Simulation summary

[DFT-HSE06] Re2MgCaO6 (space group Pmc2_1): max. atomic moment = 1.33 μ_B, magnetisation μ_0M = 0.00 T, lowest energy among non-FM spin configurations, referenced to FM = -262 meV per magnetic atom
[DFT-r2SCAN] Al2Ni (space group Fm-3m): incompressibility = 123 GPa
[diffusion Monte Carlo on cohesion (with LDA's fixed nodes)] ClO2F (space group P2_12_12_1): E_coh (DMC) = 1.94 eV/atom
[DFT-r2SCAN] TiCrB4 (space group P6/mmm), no spin: ΔH_f = -0.66 eV/atom
[DFT-r2SCAN] LuNbO3 (space group Ima2): V/N = 12.2 A^3/atom
[DFT-r2SCAN] AlPt4Y (space group P4/mmm), spin polarization neglected: V/N = 16.2 A^3/atom
[DFT-r2SCAN] IrNi3O6 (space group R3): incompressibility = 192 GPa
[DFT-r2SCAN] rock-salt YO: total magnetic moment per atom = 0.00 Bohr magnetons per atom
[DFT-r2SCAN] Sn3ZnSr3 (space group Imm2): exothermicity of the N2 uptake reaction = 0.61 eV per molecule, gravimetric N2 uptake in the first step = 2.7 %
[r2SCAN+rVV10] Au4VSb3 (space group Cmmm): total magnetic moment per atom = 0.00 Bohr magnetons per atom
[a learned potential, on a structure that the potential relaxed and DFT didn't] RhN3O6 (space group R-3): volume after relaxation with a machine-learning interatomic potential instead of DFT = 11.13 A^3/atom, energy of formation ΔE_f from a machine-learned interatomic potential at the geometry optimized with that potential rather than DFT = -0.284 eV/atom, ML-potential decomposition energy (negative if stable, structure relaxed by the potential and not by DFT) = 57 meV per atom
[DFT-r2SCAN] InRuO3 (space group P6322): crystal density = 7.30 g/cc, decomposition energy (negative if stable) = 188 meV per atom, cohesive energy = 4.72 eV/atom, N(E_F) = 0.40 per eV per atom